r2SCAN predicts that V6IrGa (Pm-3) has a DOS(EF) (with SOC) of 0.92 per eV per atom. r2SCAN predicts that Sr2ZnSn3 intermetallic (P63/mmc, no. 194) has an absorption cross section per unit volume of a small sphere in water from 400 to 700 nm of 11 μm²/μm³ and an absorption cross section per unit volume of a small sphere in water from 700 to 1350 nm of 1.9 μm²/μm³. r2SCAN+rVV10 predicts that Li3AmTe3 (R-3) has a NN Li–Te separation of 2.76 Å and a NN Am–Te separation of 3.14 Å. r2SCAN gives Hf4NbPd3 (P4/mmm) a reflectivity (450 nm) of 42 %, a reflectivity (550 nm) of 56 %, a reflectivity (633 nm) of 65 % and a reflectivity (650 nm) of 67 %.